WMoSe6 (Pmma) / PET-OMAD-S (machine-learned potential) (remark: doubtful: it relaxed to a cell whose proportions differ from the given one's by over 8%) / lowest Γ-point phonon frequency excluding acoustic modes (imaginary reported as negative): -75.96 1/cm
CaV2O6 (calcium metavanadate) (Fm-3m) / PBE (remark: doubtful: the gap is so narrow that the bands may be crossed or inverted) / theoretical minimum direct band gap: 0.024 eV
BaSrTi2O6 (Fm-3m) / r2SCAN / a: 7.915 Å / mass density: 5.582 g/cc / mean NN distance: 2.143 Å
NaCl-type strontium sulfide / GW (G₀W₀@PBE) / theoretical minimum direct band gap: 4.474 eV [experiment: smallest direct gap = 4.83 eV (NaCl structure, 2 K, at X)]
ZrCo6Ge6 (P6/mmm), +6.75% shear strain between [0001] and [1-100] / PBE / near-Fermi-level density of states (DOS, window half-width ≈ 0.4 eV): 0.775 states/eV per atom / energy difference ΔE with respect to the unstrained lattice: 16.61 meV/atom / shear component of the stress tensor: 5.859 GPa
Nb2MoSi6 (C222), (001) in-plane biaxial strain of -1.5% / r2SCAN / distance from Nb to its farthest first-shell neighbor: 2.745 Å / strain along the (001) plane normal: 0.727 %
C15 HfCr2 / PBE / mass density: 10.52 g/cc / mean NN distance: 2.652 Å / a: 7.092 Å / average distance from the Cr site to its 6 nearest neighbors: 2.507 Å [experiment: a = 7.15 Å (MgCu2 type, marked 1200 in table); HfCr2 (C14, P63/mmc): density = 10.2 g/cm³]
HfGeO4 (hafnium germanate) (I-4m2) / PBEsol / theoretical band gap: 3.03 eV